r2SCAN shifted to the HSE06 gap gives CrOSe (space group C2/m) a calculated offset of the absorption onset above the band gap of 0.45 eV, a direct absorption edge (α = 10 μm⁻¹) of 2.47 eV, an α at 589 nm (direct transitions only) of 0.36 per μm and an ideal solar cell efficiency for a 0.5 μm thick absorber with direct absorption only of 14.5 %. r2SCAN predicts that MnPd4Au (space group C2/m) has a shear modulus G of 52.7 GPa, a modulus of elasticity in tension of 143 GPa, a Poisson's ratio (μ) of 0.36, a crystallographic density D_x of 12.2 g cm⁻³, a hydrostatic bulk modulus of 165 GPa and a universal elastic anisotropy index of 1.2. r2SCAN gives La4InSnN (space group Cmcm) a mean atoms-in-molecules (AIM) charge on La of 1.41 e, a mean atoms-in-molecules (AIM) charge on In of -1.84 e, a mean atoms-in-molecules (AIM) charge on Sn of -1.98 e and a mean atoms-in-molecules (AIM) charge on N of -1.81 e. r2SCAN predicts that CuAuGa (space group Ama2) has an imaginary dielectric function ε_2 (interband only) at 0.5 eV of 41, an imaginary dielectric function ε_2 (interband only) at 0.75 eV of 42, an imaginary dielectric function ε_2 (interband only) at 1 eV of 44, an imaginary dielectric function ε_2 (interband only) at 1.25 eV of 29, an imaginary dielectric function ε_2 (interband only) at 1.5 eV of 22 and an imaginary dielectric function ε_2 (interband only) at 2 eV of 15. r2SCAN gives Ta3Rh4Cu (space group Pmma) a principal EFG component V_zz at the Cu site of -1.57 ×10²¹ V/m², a η of the EFG at Cu of 0.20, a magnitude of the Cu quadrupole coupling constant of 8.37 MHz and a highest Cu NQR frequency of 4.21 MHz. r2SCAN predicts that CoCuP (space group P4/nmm) has a magnitude of the Cu quadrupole coupling constant of 16.2 MHz, a highest Cu NQR frequency of 8.08 MHz, a principal EFG component V_zz at the P site of -3.49 ×10²¹ V/m² and a η of the EFG at P of 0.00. r2SCAN gives CaZnAs2 (space group P4/nmm) a density of states at the Fermi energy of 0.17 per eV per atom. r2SCAN gives TbMg (space group Pm-3m) an unscreened plasma frequency of 3.86 eV, a root-mean-square Fermi velocity of 3.39 ×10⁵ m/s and a ρ_0 × λ of 12.0 ×10⁻¹⁶ Ω m². r2SCAN predicts that BaMgAsH (space group P3m1) has a shear modulus G of 28.7 GPa, a modulus of elasticity in tension of 69.9 GPa, a Poisson's ratio (μ) of 0.22, a crystallographic density D_x of 4.38 g cm⁻³, a hydrostatic bulk modulus of 37.4 GPa and a universal elastic anisotropy index of 0.99. r2SCAN+U shifted to the HSE06 gap gives Na3Cr3GeO8 (space group R-3m) a zero-frequency electronic refractive index of 1.88, an ε_inf of 3.55, an index of refraction at 589 nm of 1.92, a static electronic birefringence of 0.160, a birefringence at 589 nm of 0.175 and an Abbe number (ν_d) of 37. r2SCAN predicts that NaCuO (space group I4/mmm) has a bandgap pressure coefficient α_P of 31.5 meV/GPa, a calculated dE_g/d ln V of -1.64 eV, a calculated direct-gap volume deformation potential a_V of -1.46 eV and a hydrostatic bulk modulus of 51.9 GPa. r2SCAN predicts that La2GaSi3 (space group Imm2) has a gallium 4p occupation number per atom of 2.2, a band center ε_4p − E_F of occupied Ga states of -3.39 eV, a silicon 3p occupation number per atom of 2.8 and a band center ε_3p − E_F of occupied Si states of -3.62 eV. r2SCAN+rVV10 gives C13H17N3O (space group Cc) a cell volume per atom of 8 Å^3/atom. r2SCAN+rVV10 predicts that Tl4CeSe4 (space group C2/m) has an electron effective mass along the b axis of 18 m₀. r2SCAN predicts that Ta2Nb2Pd (space group I4/mmm) has a partial DOS of Ta 5d states at E_F per eV and Ta atom of 0.99, a partial DOS of Nb 4d states at E_F per eV and Nb atom of 0.53 and a partial DOS of Pd 4d states at E_F per eV and Pd atom of 0.36. r2SCAN predicts that Ca2Pt4CuAl3 (space group P-4m2) has a mean atoms-in-molecules (AIM) charge on Ca of 1.44 e, a mean atoms-in-molecules (AIM) charge on Pt of -2.14 e, a mean atoms-in-molecules (AIM) charge on Cu of 0.04 e and a mean atoms-in-molecules (AIM) charge on Al of 1.88 e. r2SCAN predicts that Mg3NiPd2 (space group P4/mmm) has a shear modulus G of 31.3 GPa, a modulus of elasticity in tension of 85.2 GPa, a Poisson's ratio (μ) of 0.36, a crystallographic density D_x of 6.33 g cm⁻³, a hydrostatic bulk modulus of 101 GPa and a universal elastic anisotropy index of 8.2. r2SCAN predicts that NbV3Pd12 (space group P4/mmm) has a net magnetic moment μ of 0.0 μ_B/atom. r2SCAN gives Sc2FePt3Si4 (space group P-4m2) a DOS(E_F) (with SOC) of 0.47 per eV per atom and an atomization energy per atom with SOC of 5.57 eV atom⁻¹. r2SCAN predicts that Sr3Fe2N4 (space group Pnna) has a mean-field transition temperature T_MF of 2030 K and a Curie–Weiss temperature of -2280 K. r2SCAN+rVV10 gives Tl4SnSe3 (space group I4/mcm) a fraction of incident sunlight absorbed by an opaque specimen of 52 %, a T_lum (film thickness 10 nm) of 19 %, a spectral extent of optical hyperbolicity of 0.00 eV and a mean imaginary part of the interband dielectric function from 800 to 2500 nm of 7.1. r2SCAN predicts that Pd6In2Sb (space group P-62m) has an imaginary dielectric function ε_2 (interband only) at 0.5 eV of 53, an imaginary dielectric function ε_2 (interband only) at 0.75 eV of 36, an imaginary dielectric function ε_2 (interband only) at 1 eV of 39, an imaginary dielectric function ε_2 (interband only) at 1.25 eV of 23, an imaginary dielectric function ε_2 (interband only) at 1.5 eV of 19 and an imaginary dielectric function ε_2 (interband only) at 2 eV of 19. r2SCAN gives MnCoGa2 (space group I4/mmm) a first-neighbor distance r(Co–Ga) of 2.62 Å and a first-neighbor distance r(Mn–Ga) of 2.62 Å. r2SCAN gives Ca3Al2Ge4 (space group C2/m) a first-neighbor distance r(Ge–Ge) of 2.42 Å, a first-neighbor distance r(Al–Ge) of 2.56 Å and a first-neighbor distance r(Ca–Ge) of 3.01 Å. r2SCAN gives Na2Cr2TiSe6 (space group C2/m) a net magnetic moment μ of 0.5 μ_B/atom. r2SCAN gives EuPd2Si2 (space group I4/mmm) an unscreened plasma frequency of 4.03 eV, a root-mean-square Fermi velocity of 3.93 ×10⁵ m/s, a ρ_0 × λ of 13.2 ×10⁻¹⁶ Ω m², a smallest intraband plasma frequency of 3.84 eV, a largest principal value of ω_p of 4.12 eV and a ρλ product along the best axis of 13.2 ×10⁻¹⁶ Ω m². r2SCAN + spin-orbit coupling gives NaAgBe2F6 (space group C2/c) an electronic band gap at the r2SCAN+SOC level of 3.66 eV. r2SCAN+rVV10 gives C12H9Cl4NO2 (space group P-1) a cell volume per atom of 11 Å^3/atom. r2SCAN gives Ba4AuSn (space group C2/c) a DOS(E_F) (with SOC) of 0.71 per eV per atom. r2SCAN gives HfTi3Sb2 (space group Pmc21) a maximum spin moment within an atomic sphere of 0.47 μB. r2SCAN predicts that Ba3Np2O7 (space group I4/mmm) has a net magnetic moment μ of 0.0 μ_B/atom. r2SCAN+U gives Ba2CrO4 (space group P2_1/c) an energy above the hull (EAH) of 0.0 meV per atom and a crystallographic density D_x of 5.44 g cm⁻³.